Simulation summary

D03 LaMg3
functional: DFT-r2SCAN
density ρ: 3.35 g/cc
E_hull (compound itself excluded from the hull): -22 meV atom⁻¹
electronic density of states at the Fermi level N(EF): 0.50 per eV per atom

AgMnBr4 (P2_1/c)
functional: r2SCAN+U+rVV10
density ρ: 4.97 g/cc
E_hull (compound itself excluded from the hull): 23 meV atom⁻¹

RbAl2I7 (Fdd2)
functional: DFT-PBE
density ρ: 1.90 g/cc
E_hull (compound itself excluded from the hull): 4 meV atom⁻¹
cohesive energy of the solid: 2.56 eV atom⁻¹

NaZnIn2S4 (R-3m)
functional: r2SCAN+rVV10
density ρ: 4.73 g/cc
E_hull (compound itself excluded from the hull): 117 meV atom⁻¹
cohesive energy of the solid: 3.41 eV atom⁻¹
electronic density of states at the Fermi level N(EF): 0.16 per eV per atom

K2NiFeO4 (I-4)
functional: DFT-r2SCAN
density ρ: 3.51 g/cc
cohesive energy of the solid: 4.34 eV atom⁻¹

HfPt6Cu (Fm-3m)
functional: DFT-PBE
density ρ: 18.69 g/cc
E_hull (compound itself excluded from the hull): 48 meV atom⁻¹
cohesive energy of the solid: 5.94 eV atom⁻¹
electronic density of states at the Fermi level N(EF): 1.01 per eV per atom

NaSiB (P6_3/mmc)
functional: r2SCAN+rVV10
density ρ: 2.17 g/cc
E_hull (compound itself excluded from the hull): 68 meV atom⁻¹
cohesive energy of the solid: 4.13 eV atom⁻¹
electronic density of states at the Fermi level N(EF): 0.08 per eV per atom

TmAgTe2 (P6_3mc)
functional: r2SCAN+rVV10
density ρ: 7.18 g/cc
E_hull (compound itself excluded from the hull): 39 meV atom⁻¹
measured: TmAgTe2 (trigonal, CuScS2 type, P3m1): density 7.93 g/cm³ (X-ray)

PbBiO2I (C2/m)
functional: r2SCAN+rVV10
density ρ: 8.20 g/cc
E_hull (compound itself excluded from the hull): 26 meV atom⁻¹
cohesive energy of the solid: 3.80 eV atom⁻¹

MnRuAs (Pnma)
functional: DFT-r2SCAN
density ρ: 8.52 g/cc
E_hull (compound itself excluded from the hull): 23 meV atom⁻¹
cohesive energy of the solid: 4.50 eV atom⁻¹
electronic density of states at the Fermi level N(EF): 0.12 per eV per atom

K2Ti6O12Se (C2/m)
functional: r2SCAN+rVV10
density ρ: 3.49 g/cc
E_hull (compound itself excluded from the hull): 31 meV atom⁻¹
cohesive energy of the solid: 6.33 eV atom⁻¹

MgCdRe3N6 (R3)
functional: DFT-r2SCAN
density ρ: 10.53 g/cc
cohesive energy of the solid: 5.13 eV atom⁻¹
electronic density of states at the Fermi level N(EF): 0.23 per eV per atom

CdZnCr4Se8 (F-43m)
functional: DFT-r2SCAN
density ρ: 5.55 g/cc
E_hull (compound itself excluded from the hull): 6 meV atom⁻¹
cohesive energy of the solid: 3.47 eV atom⁻¹

beta-Cr2P2O7
functional: DFT-r2SCAN
density ρ: 3.58 g/cc
E_hull (compound itself excluded from the hull): 91 meV atom⁻¹
cohesive energy of the solid: 5.30 eV atom⁻¹

LuScB4 (P6/mmm)
functional: DFT-r2SCAN
density ρ: 6.89 g/cc
E_hull (compound itself excluded from the hull): 5 meV atom⁻¹
cohesive energy of the solid: 6.35 eV atom⁻¹
electronic density of states at the Fermi level N(EF): 0.27 per eV per atom

GdBiO4 (I4_1/a)
functional: r2SCAN+rVV10
density ρ: 8.86 g/cc
E_hull (compound itself excluded from the hull): 8 meV atom⁻¹
cohesive energy of the solid: 5.26 eV atom⁻¹

LuBiCl6 (P21/m)
functional: r2SCAN+rVV10
density ρ: 5.17 g/cc
E_hull (compound itself excluded from the hull): 10 meV atom⁻¹
cohesive energy of the solid: 3.79 eV atom⁻¹

EuTaO4 (C2/c)
functional: r2SCAN+rVV10
density ρ: 8.74 g/cc
E_hull (compound itself excluded from the hull): -48 meV atom⁻¹
cohesive energy of the solid: 7.01 eV atom⁻¹

Ni2Rh (Immm)
functional: DFT-PBE
density ρ: 10.02 g/cc
E_hull (compound itself excluded from the hull): 26 meV atom⁻¹
cohesive energy of the solid: 5.05 eV atom⁻¹
electronic density of states at the Fermi level N(EF): 1.01 per eV per atom

Li2BeSi (F-43m)
functional: DFT-r2SCAN
density ρ: 1.80 g/cc
E_hull (compound itself excluded from the hull): 48 meV atom⁻¹
cohesive energy of the solid: 3.08 eV atom⁻¹

KPt3Cu2 (P6/mmm)
functional: DFT-r2SCAN
density ρ: 12.02 g/cc
cohesive energy of the solid: 4.45 eV atom⁻¹
electronic density of states at the Fermi level N(EF): 0.85 per eV per atom

claudetite (As2O3) (P21/c)
functional: r2SCAN+rVV10
density ρ: 4.29 g/cc
E_hull (compound itself excluded from the hull): -126 meV atom⁻¹
cohesive energy of the solid: 4.23 eV atom⁻¹
measured: density 4020 kg/m³ (monoclinic (claudetite II)), cohesive energy 4.1007 eV per atom (claudetite, 0 K)

LaRh3B2 (P6/mmm), nonmagnetic calculation
functional: DFT-r2SCAN
density ρ: 9.52 g/cc
cohesive energy of the solid: 6.16 eV atom⁻¹
electronic density of states at the Fermi level N(EF): 0.48 per eV per atom

BaRh6Bi4 (P-6m2)
functional: DFT-r2SCAN
density ρ: 11.78 g/cc
E_hull (compound itself excluded from the hull): 92 meV atom⁻¹
cohesive energy of the solid: 4.19 eV atom⁻¹
electronic density of states at the Fermi level N(EF): 0.51 per eV per atom

NpAsTe (I4/mmm)
functional: r2SCAN+rVV10
density ρ: 9.47 g/cc
E_hull (compound itself excluded from the hull): -84 meV atom⁻¹
cohesive energy of the solid: 4.63 eV atom⁻¹
electronic density of states at the Fermi level N(EF): 0.40 per eV per atom

FeGa2CrO6 (Pc)
functional: r2SCAN+U
density ρ: 5.81 g/cc

K2HoIO6 (Fm-3m)
functional: DFT-PBE
density ρ: 5.42 g/cc

Ti2Sb (I4/mmm)
functional: DFT-r2SCAN
density ρ: 6.37 g/cc
E_hull (compound itself excluded from the hull): -23 meV atom⁻¹
cohesive energy of the solid: 4.52 eV atom⁻¹
electronic density of states at the Fermi level N(EF): 0.70 per eV per atom

Mg (I4/mmm)
functional: DFT-r2SCAN
density ρ: 1.79 g/cc
E_hull (compound itself excluded from the hull): 27 meV atom⁻¹
cohesive energy of the solid: 1.68 eV atom⁻¹
electronic density of states at the Fermi level N(EF): 0.39 per eV per atom
measured: Mg (P63/mmc): density 1.74 g/cm³ (cast), cohesive energy 145 kJ/mol, or 1.5 eV per atom (0 K)

TlTiWO5F (Ima2)
functional: DFT-PBEsol
density ρ: 6.43 g/cc

Pb4Mn3AlO4(BO3)4 (P-1)
functional: r2SCAN+U
density ρ: 6.34 g/cc
E_hull (compound itself excluded from the hull): -1 meV atom⁻¹

ThSnPo (P4/nmm)
functional: r2SCAN+rVV10
density ρ: 10.01 g/cc
cohesive energy of the solid: 5.06 eV atom⁻¹
electronic density of states at the Fermi level N(EF): 0.188 per eV per atom